First-principles data

DFT-PBEsol run on Rb2Mg2AsSb in P4mm finished: formation energy = -0.62 eV atom⁻¹
TM run on CsKGeCl6 in F-43m finished: formation energy = -1.56 eV atom⁻¹
DFT-PBEsol run on Ba2MgAl7 in P-4m2 finished: formation energy = -0.23 eV atom⁻¹
hybrid DFT (HSE06) run on GeSi5 in Imm2 (remark: doubtful: it includes the strain energy of another functional's geometry) finished: formation energy = 0.01 eV atom⁻¹
hybrid DFT (HSE06) run on Pb7S3Se4 in R3m finished: formation energy = -0.59 eV atom⁻¹
hybrid DFT (HSE06) run on AgScZr2 in P4mm (remark: doubtful: it includes the strain energy of another functional's geometry) finished: formation energy = -0.07 eV atom⁻¹
DFT (r2SCAN) run on Zr2PtPd in Cmmm finished: formation energy = -0.82 eV atom⁻¹
r2SCAN+D3(BJ) run on TiP2S6 in R3 finished: formation energy = -0.76 eV atom⁻¹
PET-OMat-S (machine-learned potential) run on NaGeN in P63mc finished: formation energy = -0.18 eV atom⁻¹
DFT-PBEsol run on CsRb4I4Cl in Immm finished: formation energy = -1.71 eV atom⁻¹
r2SCAN+rVV10 run on Cu3AuF8 in C2/m (remark: not the ground state) finished: formation energy = -1.59 eV atom⁻¹
DFT-PBEsol run on BeCdZn2Se4 in Cm finished: formation energy = -0.63 eV atom⁻¹
DFT (r2SCAN) run on ZrPd5 in Cmmm finished: formation energy = -0.63 eV atom⁻¹
DFT (r2SCAN) run on BeAg2SnTe2Se2 in C2 finished: formation energy = -0.34 eV atom⁻¹
DFT-PBEsol run on SrMg2Zr3N6 in C2/m finished: formation energy = -1.44 eV atom⁻¹
SG4 run on TaNbWAg3 in Pm finished: formation energy = 0.41 eV atom⁻¹
DFT (LDA) run on Ni2AgSn in P63/mmc finished: formation energy = -0.04 eV atom⁻¹
DFT (r2SCAN) run on Fr3AtI2Br3Cl3 in Cm finished: formation energy = -1.32 eV atom⁻¹
DFT (LDA) run on Li2CaMgBr4Cl2 in P1 finished: formation energy = -2.04 eV atom⁻¹
DFT (r2SCAN) run on AuSbSn in F-43m finished: formation energy = 0.03 eV atom⁻¹
r2SCAN+SOC run on Ta4NbN5 in P-6m2 finished: formation energy = -1.32 eV atom⁻¹
optB86b-vdW run on Ga7P6As in R3m (remark: doubtful: it includes the strain energy of another functional's geometry) finished: formation energy = -0.39 eV atom⁻¹
PET-MAD-S 1.6 (machine-learned potential) run on VRuAs in F-43m finished: formation energy = -0.44 eV atom⁻¹
MS0 run on InGaY4P6 in Cm (remark: doubtful: it includes the strain energy of another functional's geometry) finished: formation energy = -0.97 eV atom⁻¹